Calculated properties

Cs2WF6 (P-3m1) by r2SCAN+U -> field gradient Vzz (Cs) 1.11 ×10²¹ V/m², field gradient's asymmetry (Cs) 0.00, quadrupole coupling size (Cs) 0.092 MHz, highest NQR line (Cs) 0.020 MHz, field gradient Vzz (W) 39.7 ×10²¹ V/m², field gradient's asymmetry (W) 0.00
BaAuF6 (C2/m) by r2SCAN -> mean spins with what they induce (Au) 1 μB
L12 Pu₃Ga by r2SCAN -> site moments (Pu) 5.39 μB, site moments (Ga) -0.24 μB
Fe2IrZn (P4/mmm) by r2SCAN -> bulk modulus 195 GPa
tetragonal ordered CuI₀.₅Br₀.₅ (I4̄2d, #122) by r2SCAN+rVV10 shifted to the HSE06 gap -> refractive index at 589 nm (across c) 2.34, refractive index at 589 nm (along c) 2.35
tetragonal Zr₂Pd₃Ag (P4mm, #99) by r2SCAN -> mean Bader charge (Zr) 1.72 e, mean Bader charge (Pd) -0.95 e, mean Bader charge (Ag) -0.59 e
Y4MgV3O12 (P-1) by r2SCAN+U shifted to the HSE06 gap -> refractive index at 589 nm (at 43° from a) 2.18, refractive index at 589 nm (at 45° from b) 2.42, refractive index at 589 nm (nearly perpendicular to the ab plane) 2.88
monoclinic SrNiZn₁₁ (C2/m, #12) by r2SCAN -> absorption of a small sphere in water (400 to 700 nm) 11 μm²/μm³, absorption of a small sphere in water (700 to 1350 nm) 3.5 μm²/μm³